{"formula": "CaF2-type FeSi2", "xc": "WC", "density of electronic states g(E) within roughly 0.2 eV on either side of the Fermi level [states/eV per atom]": 0.864, "⟨v_F⟩ [10⁵ m/s]": 4.120}
{"formula": "CaPt2As", "sg": "I-42d, #122", "case": "on the lattice of BaPt2As", "xc": "HSE06", "density of electronic states g(E) within roughly 0.2 eV on either side of the Fermi level [states/eV per atom]": 0.243}
{"formula": "LaCuO3", "sg": "R-3c", "case": "-1% biaxial strain in the (0001) plane", "xc": "v2-sregTM", "density of electronic states g(E) within roughly 0.2 eV on either side of the Fermi level [states/eV per atom]": 0.252}
{"formula": "Mn2Pd3Ni5", "sg": "P4/mmm, #123", "xc": "r2SCAN", "density of electronic states g(E) within roughly 0.2 eV on either side of the Fermi level [states/eV per atom]": 0.783, "spin polarization near the Fermi level [%]": -59.69, "highest spin moment of any atom [Bohr magnetons]": 3.632}
{"formula": "AgRu", "sg": "P4/mmm, #123", "xc": "WC", "density of electronic states g(E) within roughly 0.2 eV on either side of the Fermi level [states/eV per atom]": 1.396, "⟨v_F⟩ [10⁵ m/s]": 3.672}
{"formula": "Ti2Ge", "sg": "I4/mcm, #140", "xc": "SCAN", "density of electronic states g(E) within roughly 0.2 eV on either side of the Fermi level [states/eV per atom]": 0.473}
{"formula": "LaLi3Al2", "sg": "P6/mmm", "case": "+1% uniaxial strain along [11-20]", "xc": "SOGGA", "remark": "doubtful: the cells may differ in a second way, such as a distortion that only some of them made, so their differences needn't come from the stated change", "density of electronic states g(E) within roughly 0.2 eV on either side of the Fermi level [states/eV per atom]": 0.702}
{"formula": "V2Pt3", "sg": "Immm, #71", "case": "at 1.5 GPa", "xc": "r2SCAN", "density of electronic states g(E) within roughly 0.2 eV on either side of the Fermi level [states/eV per atom]": 0.788}
{"formula": "Ta5Mn4Co", "sg": "P4/mmm, #123", "xc": "HSE06", "density of electronic states g(E) within roughly 0.2 eV on either side of the Fermi level [states/eV per atom]": 0.210, "spin polarization near the Fermi level [%]": 22.60, "highest spin moment of any atom [Bohr magnetons]": 1.874}
{"formula": "Cu2RhBr6", "sg": "R-3, #148", "case": "on the lattice of Cu2RhCl6", "xc": "rVV10", "density of electronic states g(E) within roughly 0.2 eV on either side of the Fermi level [states/eV per atom]": 0.806, "spin polarization near the Fermi level [%]": -62.61, "Hill shear modulus [GPa]": 14.10, "E_VRH [GPa]": 39.34, "elastic modulus C11 [GPa]": 97.15, "elastic modulus C12 [GPa]": 60.35}
{"formula": "Y2AuMg", "sg": "Fm-3m", "case": "-1% biaxial strain in the (111) plane", "xc": "HSE06", "density of electronic states g(E) within roughly 0.2 eV on either side of the Fermi level [states/eV per atom]": 0.563, "⟨v_F⟩ [10⁵ m/s]": 5.512}
{"formula": "V5RuGe2", "sg": "P-4m2, #115", "case": "-0.8% uniaxial strain along [100]", "xc": "PBEsol", "density of electronic states g(E) within roughly 0.2 eV on either side of the Fermi level [states/eV per atom]": 0.547, "strain energy E_s [meV atom⁻¹]": 0.883, "uniaxial stress (tension positive) [GPa]": -2.735}